ZnBeO$_2$ [I-42d, tetragonal], temperature: 300 | HSE06 | HSE06 κ$_{ph}$(300 K) along the crystallographic c axis from the Peierls–Boltzmann equation 23.79 W/(m K)
ZnAl2SnN4 [P-42m], temperature: 300, grain: 20 | HSE06 | HSE06 κ$_{ph}$(300 K) along the crystallographic c axis from the Peierls–Boltzmann equation 63.70 W/(m K)
Lu$_2$MoO$_6$ [P2/c, monoclinic], temperature: 300 | HSE06 | HSE06 κ$_{ph}$(300 K) along the crystallographic c axis from the Peierls–Boltzmann equation 3.50 W/(m K)
Hf$_2$Ta$_2$O$_9$ [P2/m, monoclinic], temperature: 300, grain: 20 | HSE06 | HSE06 κ$_{ph}$(300 K) along the crystallographic c axis from the Peierls–Boltzmann equation 5.67 W/(m K)
ZnS [P4$_2$/mnm, tetragonal], temperature: 300 | HSE06 | HSE06 κ$_{ph}$(300 K) along the crystallographic c axis from the Peierls–Boltzmann equation 21.45 W/(m K) [observed: ZnS (F-43m): thermal conductivity = 27 W/(m K) (m-ZnS grade)]
CaTiTa$_3$V$_2$Co$_2$Ru$_4$Sb$_7$ [R3m, rhombohedral], temperature: 300, grain: 100 | HSE06 | HSE06 κ$_{ph}$(300 K) along the crystallographic c axis from the Peierls–Boltzmann equation 2.81 W/(m K)
Hf$_3$V$_4$O$_{16}$ [P-1, triclinic], temperature: 300 | HSE06 | HSE06 κ$_{ph}$(300 K) along the crystallographic c axis from the Peierls–Boltzmann equation 2.03 W/(m K)
SiB$_2$O$_5$ [P2$_1$, monoclinic], temperature: 300 | HSE06 | HSE06 κ$_{ph}$(300 K) along the crystallographic c axis from the Peierls–Boltzmann equation 28.88 W/(m K)
MgBe$_7$O$_8$ [P3m1, trigonal], temperature: 300, grain: 20 | HSE06 | HSE06 κ$_{ph}$(300 K) along the crystallographic c axis from the Peierls–Boltzmann equation 56.32 W/(m K)
Be$_3$V$_2$O$_8$ [P-4, tetragonal], temperature: 300 | HSE06 | HSE06 κ$_{ph}$(300 K) along the crystallographic c axis from the Peierls–Boltzmann equation 18.52 W/(m K)
ordered Ga$_{0.5}$Al$_{0.5}$N [P3m1, trigonal], temperature: 300 | HSE06 | HSE06 κ$_{ph}$(300 K) along the crystallographic c axis from the Peierls–Boltzmann equation 134.89 W/(m K)
zinc-blende ZnO, temperature: 300, grain: 20 | HSE06 | HSE06 κ$_{ph}$(300 K) along the crystallographic c axis from the Peierls–Boltzmann equation 59.80 W/(m K) [observed: ZnO (P63mc): thermal conductivity = 54 W/(m K) (single crystal, along c, 300 K)]
CaAlTiN3 [Cc], temperature: 300 | HSE06 | HSE06 κ$_{ph}$(300 K) along the crystallographic c axis from the Peierls–Boltzmann equation 18.10 W/(m K)
ZrTiRu$_3$RhAlSi [R3m, rhombohedral], temperature: 300 | HSE06 | HSE06 κ$_{ph}$(300 K) along the crystallographic c axis from the Peierls–Boltzmann equation 18.77 W/(m K)
Sr$_3$WO$_6$ [P2$_1$/c, monoclinic], temperature: 300 | HSE06 | HSE06 κ$_{ph}$(300 K) along the crystallographic c axis from the Peierls–Boltzmann equation 1.77 W/(m K)
Sr$_2$CeHfO$_6$ [P2$_1$/c, monoclinic], temperature: 300 | HSE06 | HSE06 κ$_{ph}$(300 K) along the crystallographic c axis from the Peierls–Boltzmann equation 3.25 W/(m K)
MgSi$_2$P$_2$Cl$_2$ [R-3m, rhombohedral], temperature: 300 | HSE06+D3 | HSE06 κ$_{ph}$(300 K) along the crystallographic c axis from the Peierls–Boltzmann equation 1.60 W/(m K)
CuInSeS [Pmm2], temperature: 300 | HSE06 | HSE06 κ$_{ph}$(300 K) along the crystallographic c axis from the Peierls–Boltzmann equation 6.68 W/(m K)
Cs$_3$CuSiTe$_3$Se [Cm, monoclinic], temperature: 300 | HSE06 | HSE06 κ$_{ph}$(300 K) along the crystallographic c axis from the Peierls–Boltzmann equation 0.38 W/(m K)
ZnAl$_2$SiAs$_4$ [I-42m, tetragonal], temperature: 300 | HSE06 | HSE06 κ$_{ph}$(300 K) along the crystallographic c axis from the Peierls–Boltzmann equation 30.13 W/(m K)
LaPtSb [F-43m, cubic], temperature: 300 | HSE06 | HSE06 κ$_{ph}$(300 K) along the crystallographic c axis from the Peierls–Boltzmann equation 1.23 W/(m K)
RbB$_2$PO$_6$ [Pna2$_1$, orthorhombic], temperature: 300 | HSE06 | HSE06 κ$_{ph}$(300 K) along the crystallographic c axis from the Peierls–Boltzmann equation 2.93 W/(m K)
ZrMo$_2$O$_8$ [C2/c, monoclinic], temperature: 300 | HSE06+D3 | HSE06 κ$_{ph}$(300 K) along the crystallographic c axis from the Peierls–Boltzmann equation 9.63 W/(m K)
ErWB$_4$ [Pbam, orthorhombic], temperature: 300 | HSE06 | HSE06 κ$_{ph}$(300 K) along the crystallographic c axis from the Peierls–Boltzmann equation 46.31 W/(m K)